Calculated properties

wurtzite AlP in P63mc, neutral Al vacancy, 36-atom cell, Al-rich
functional: DFT (PBEsol)
defect formation energy: 5.03 eV

MgZnSSe in P3m1, neutral Se-on-S antisite (site 3 of 3), 48-atom cell, from the pure elements
functional: DFT (PBEsol)
defect formation energy: 0.21 eV

HfVO4 in P21, No. 4, (100) slab, 4.8 Å film
functional: DFT (r2SCAN)
remark: doubtful: it includes the strain energy of another functional's geometry
surface energy: 1.27 J/m²

InTeI in P21/c, sheet, 1 layer
functional: revPBE+D3(BJ)
mean electron mass: 1.30 electron masses